Simulation summary

Compound; System; Method; Remark; Result
non-crystalline HfO2 with 6.7 surface OH groups per square nanometer; "reaction [C4H9S]* + Y(MeCp)3 → MeCp* + [C4H9S]Y(MeCp)2 (Y(MeCp)3 = tris(methylcyclopentadienyl)yttrium) at a full inhibitor layer of butanethiol (bound by BuSH + OH* → C4H9S* + H2O; 3.3 per nm²), 1.19 nm² cell"; r2SCAN+rVV10; "not checked against measurements; in the adsorbed product the ligand only bridges to the surface; one patch of a glass that a learned potential made"; energy change of reaction from isolated reactants to adsorbed products -0.36 eV
H-terminated Si(110) (one H per top-layer Si atom); reaction Si-H* + HfCp(NMe2)3 → Si-Hf(NMe2)3* + CpH (HfCp(NMe2)3 = (cyclopentadienyl)tris(dimethylamido)hafnium), 1.25 nm² cell; HSE06-D3(BJ)//r2SCAN+rVV10; r2SCAN+rVV10 missed its lab check on barriers; "activation energy E_a referenced to the adsorbed state 2.23 eV; transition-state energy relative to the separated reactants 1.50 eV"
clean TiN (100) facet; "reaction LaCp3 → C15H14La* + H* (by C-H scission, on the surface's metal atoms; LaCp3 = tris(cyclopentadienyl)lanthanum) at a full inhibitor layer of aniline (bound by aniline → C6H6N* + ½ H2; 4.5 per nm²), less one molecule per cell,, 1.78 nm² cell"; rev-vdW-DF2//r2SCAN+rVV10; "not checked against measurements; other bonds change too"; energy change of reaction from isolated reactants to adsorbed products 0.22 eV
methylated a-SiO2 (SiOCH model) with 2.8 Si-CH3 and 1.4 OH per nm²; "reaction O-[C3H9Si]* + Ni(dmap)2 → O-Ni(dmap)* + [C3H9Si]dmap (Ni(dmap)2 = bis(1-dimethylamino-2-propoxo)nickel) at a full inhibitor layer of (dimethylamino)trimethylsilane (bound by SiMe3(NMe2) + H* → SiC3H9* + C2H7N; 0.7 per nm²), 1.45 nm² cell, gas at 10 Pa"; transition-state theory on rev-vdW-DF2//r2SCAN+rVV10; "not checked against measurements; an unconfirmed saddle; one patch of a glass that a learned potential made; the separated products may be too high; the slab may have a lower form; with estimated vibrations"; "log10(net TOF / s⁻¹) at 150 °C, without competing reactions -20.0; log10(net TOF / s⁻¹) at 250 °C, without competing reactions -16.5; log10(net TOF / s⁻¹) at 350 °C, without competing reactions -14.0"
clean (0001) surface of ruthenium; "reaction Ru(tmm)(CO)3 → Ru(tmm)(CO)2* + CO* (Ru(tmm)(CO)3 = tricarbonyl(trimethylenemethane)ruthenium) at a full inhibitor layer of (3-aminopropyl)triethoxysilane (bound by APTES → SiC9H22NO3* + ½ H2; 1.3 per nm²), 1.57 nm² cell"; optB88-vdW//r2SCAN+rVV10; "not checked against measurements; the inhibitors move aside, over an unknown barrier; the top may be a constrained point on the way into the layer"; "transition-state energy relative to the separated reactants -0.27 eV; change in transition-state energy due to the inhibitor (inhibited − uninhibited, most favorable site on each) 2.88 eV"
β-Si3N4(0001) terminated with 6.0 Cl/nm² and 6.0 NH/nm²; HfCl4 adsorbed, 1.50 nm² cell, gas at 10 Pa; transition-state theory on r2SCAN+rVV10; not checked against measurements; log10(θ) at adsorption-desorption equilibrium for the intact molecule, 250 °C, reactions ignored -9.9
a-WO3 with 4.1 OH/nm² (W native oxide model); "MoCl5 adsorbed on a full inhibitor layer of trimethoxy(propyl)silane (bound by Si(nPr)(OMe)3 + H* → SiC5H13O2* + CH4O; 2.0 per nm²), less one molecule per cell,, 1.46 nm² cell"; r2SCAN+rVV10; one patch of a glass that a learned potential made; "shortest distance from the molecule's Mo to an inhibitor's O 2.28 Å; precursor Mo height above the top non-hydrogen atom of the undisturbed layer -0.4 Å; total Bader charge of the adsorbed molecule -0.09 e"
amorphous MoO3 with an OH density of 4.1 nm⁻², as a model of native Mo oxide; "reaction O-H* + MoO2Cl2 → O-MoO2Cl* + HCl at a full inhibitor layer of pyridine (bound by pyridine → C5H4N* + H*; 2.0 per nm²), less one molecule per cell,, 1.46 nm² cell"; rev-vdW-DF2//r2SCAN+rVV10; "not checked against measurements; a lower path may exist; from a constrained structure, not a true saddle; one patch of a glass that a learned potential made; the constraint may raise the top"; "transition-state energy relative to the separated reactants 0.09 eV; change in transition-state energy due to the inhibitor (inhibited − uninhibited, most favorable site on each) -0.08 eV"
clean (100) surface of copper; RuO4 adsorbed, 1.01 nm² cell; rev-vdW-DF2//r2SCAN+rVV10; this method missed its lab check on desorption; molecular adsorption energy (negative if bound) -2.63 eV
hydroxylated (0001) face of hexagonal wurtzite ZnO with OH in bridging positions at 5.6 groups per nm²; "reaction [C6H5N]H* + Hf(NMe2)4 → [C6H5N]Hf(NMe2)3* + HNMe2 (Hf(NMe2)4 = tetrakis(dimethylamido)hafnium) at a full inhibitor layer of aniline (bound by aniline + OH* → C6H6N* + H2O; 4.9 per nm²), 1.44 nm² cell"; HSE06-D3(BJ)//r2SCAN+rVV10; "not checked against measurements; from a constrained structure, not a true saddle; the polar slab has an unscreened field"; "transition-state energy relative to the separated reactants 7.03 eV; activation energy E_a referenced to the adsorbed state 7.74 eV"
non-crystalline Al2O3 with 7.2 surface OH groups per square nanometer; reaction O-H* + Ru(EtCp)(dmpd) → O-Ru(dmpd)* + EtCpH (Ru(EtCp)(dmpd) = (2,4-dimethylpentadienyl)(ethylcyclopentadienyl)ruthenium), 1.11 nm² cell, gas at 10 Pa; transition-state theory on optB88-vdW//r2SCAN+rVV10; "r2SCAN+rVV10 missed its lab check on sticking probabilities; crowded by its periodic images; one patch of a glass that a learned potential made; the slab has a lower form"; decadic logarithm of the rate coefficient in s⁻¹ for reaction out of the adsorbed state at 250 °C -1.7
clean (110) surface of tungsten; "reaction [C5H7O2]* + MoCp2H2 → H* + [C5H7O2]MoH(C5H5)2* (MoCp2H2 = bis(cyclopentadienyl)dihydridomolybdenum) at a full inhibitor layer of acetylacetone (enol) (bound by Hacac → C5H7O2* + ½ H2; 2.7 per nm²), 1.48 nm² cell, gas at 10 Pa"; transition-state theory on optB88-vdW//r2SCAN+rVV10; "not checked against measurements; from a constrained structure, not a true saddle; with estimated vibrations"; decadic logarithm of the rate coefficient in s⁻¹ for reaction out of the adsorbed state at 250 °C -39.4
bare cubic-phase TaN(100) with a distortion; reaction Hf(NEtMe)4 → Hf(NEtMe)3* + NEtMe* (Hf(NEtMe)4 = tetrakis(ethylmethylamido)hafnium), 1.54 nm² cell; rev-vdW-DF2//r2SCAN+rVV10; "r2SCAN+rVV10 missed its lab check on barriers; a structure isn't fully relaxed; an approximate top, which may be no true saddle; its electronic state is in doubt; the ideal slab's distortion is peculiar to this cell"; "activation energy E_a referenced to the adsorbed state 0.61 eV; transition-state energy relative to the separated reactants -2.49 eV"
clean (110) surface of molybdenum; "reaction [C6H5N]H* + Si(NCO)4 → [C6H5N]Si(NCO)3* + HNCO at a full inhibitor layer of aniline (bound by aniline → C6H6N* + ½ H2; 2.6 per nm²), 1.54 nm² cell, gas at 10 Pa"; transition-state theory on r2SCAN+rVV10; "not checked against measurements; a higher saddle may lie on the way; no saddle was found; the products lie above the transition state; with estimated vibrations"; log10 of the reaction probability per surface collision at 250 °C -12.7
4H-SiC(0001):H (one Si–H bond per topmost Si); reaction Si-H* + Hf(MeCp)2Me(OMe) → Si-OMe* + HfH(MeCp)2Me (Hf(MeCp)2Me(OMe) = methoxo(methyl)bis(methylcyclopentadienyl)hafnium), 0.98 nm² cell; HSE06-D3(BJ)//r2SCAN+rVV10; "not checked against measurements; on the hexagonally stacked one of this polytype's two terraces"; "energy change of reaction from isolated reactants to adsorbed products -0.45 eV; ΔE_rxn (separated reactants → separated products) 0.40 eV; energy of desorption of the volatile product 0.85 eV"
bare Rh(111); "MoO2Cl2 adsorbed on a full inhibitor layer of (dimethylamino)trimethylsilane (bound by SiMe3(NMe2) → SiC5H14N* + ½ H2; 2.0 per nm²), less one molecule per cell,, 0.99 nm² cell, gas at 10 Pa"; transition-state theory on rev-vdW-DF2//r2SCAN+rVV10; "not checked against measurements; its electronic state is in doubt; r2SCAN+rVV10's magnetism here may be an artefact; with estimated vibrations"; log10(θ) at adsorption-desorption equilibrium for the intact molecule, 400 °C, reactions ignored 0.0
hydroxylated m-ZrO2(-111) slab carrying 4.5 bridging OH per nm²; "reaction O-[C5H13O2Si]* + MoCl5 → O-MoCl4* + [C5H13O2Si]Cl* at a full inhibitor layer of trimethoxy(propyl)silane (bound by Si(nPr)(OMe)3 + H* → SiC5H13O2* + CH4O; 2.3 per nm²), less one molecule per cell,, 1.33 nm² cell"; r2SCAN+rVV10; "an unconfirmed saddle; other bonds change too"; "Bader net atomic charge of the reacting O at the saddle point -1.09 e; Bader net atomic charge of the reacting Si at the saddle point 3.16 e; Bader net atomic charge of the reacting Mo at the saddle point 2.23 e; Bader net atomic charge of the reacting Cl at the saddle point -0.67 e"
(0001) surface of wurtzite CoO bearing 5.7 bridging OH groups per square nanometre, representing cobalt native oxide; "reaction MoCl5 → MoCl4* + Cl* at a full inhibitor layer of 3-hexyne (bound by hexyne + H* → C6H11*; 2.8 per nm²), less one molecule per cell,, 1.40 nm² cell, gas at 10 Pa"; transition-state theory on HSE06-D3(BJ)//r2SCAN+rVV10; "not checked against measurements; a surface atom is drawn up, over an unknown barrier; with estimated vibrations"; log10(k_−1/s⁻¹) for the reverse step at 400 °C 10.9
bare WC(0001) with an outermost W layer; "reaction MoO2Cl2 → MoO2Cl* + Cl* at a full inhibitor layer of (dimethylamino)trimethylsilane (bound by SiMe3(NMe2) → SiC4H12N* + CH3*; 1.1 per nm²), 0.88 nm² cell"; rev-vdW-DF2//r2SCAN+rVV10; not checked against measurements; energy change of reaction from isolated reactants to adsorbed products -4.27 eV
non-crystalline TiO2 with 4.1 surface OH groups per square nanometer; "reaction O-[C3H9Si]* + TiCl4 → O-TiCl3* + [C3H9Si]Cl at a full inhibitor layer of (dimethylamino)trimethylsilane (bound by SiMe3(NMe2) + H* → SiC3H9* + C2H7N; 3.4 per nm²), less one molecule per cell,, 1.46 nm² cell"; r2SCAN+rVV10; one patch of a glass that a learned potential made; "Bader net atomic charge of the reacting O at the saddle point -1.19 e; Bader net atomic charge of the reacting Si at the saddle point 2.92 e; Bader net atomic charge of the reacting Ti at the saddle point 2.17 e; Bader net atomic charge of the reacting Cl at the saddle point -0.68 e"
AlN(0001), with NH2 on three in four of the top Al atoms and NH3 on the rest, carrying the product of N-H* + RuCp2 → N-Ru(C5H5)* + CpH; reaction Ru(C5H5)* + H2 → RuH* + CpH, 1.00 nm² cell; optB88-vdW//r2SCAN+rVV10; "not checked against measurements; a structure isn't fully relaxed; the polar slab has an unscreened field; the reference surface relaxed to a lower form"; "ΔE_rxn (separated reactants → separated products) 3.25 eV; energy of desorption of the volatile product 2.26 eV"
Si0.5Ge0.5(100) with OH on each dimer's Si and H on its Ge, on alternate sides of the row; "reaction O-[C3H9Si]* + Hf(NMe2)4 → O-Hf(NMe2)3* + [C3H9Si]NMe2 (Hf(NMe2)4 = tetrakis(dimethylamido)hafnium) at a full inhibitor layer of (dimethylamino)trimethylsilane (bound by SiMe3(NMe2) + H* → SiC3H9* + C2H7N; 3.3 per nm²), less one molecule per cell,, 1.22 nm² cell"; rev-vdW-DF2//r2SCAN+rVV10; "not checked against measurements; one random arrangement of the alloy"; "energy change of reaction from isolated reactants to adsorbed products 0.68 eV; ΔE_rxn (separated reactants → separated products) -0.26 eV"
Cu2O(100) with 5.6 bridging OH per nm² (a model of copper's native oxide), carrying the product of Mo(cht)(CO)3 → Mo(cht)(CO)2* + CO; reaction Mo(cht)(CO)2* + H2 → MoH(CO)2(cht·H)*, 1.43 nm² cell; rev-vdW-DF2//r2SCAN+rVV10; "not checked against measurements; the reference surface relaxed to a lower form"; "activation energy E_a referenced to the adsorbed state 1.19 eV; transition-state energy relative to the separated reactants 1.10 eV; energy change of reaction from isolated reactants to adsorbed products 0.57 eV"